Calculated properties

Formula & System & Functional & Shortest P-In bond length between adsorbate and surface [Å] & Largest change in P-H bond length on adsorption [Å] \\
\hline
PH3 adsorbed on hydroxylated bixbyite In2O3(111), with 3.4 bridging OH per nm² & coverage 0.56 per nm², intact & r2SCAN+rVV10 & 2.76 & -0.014 \\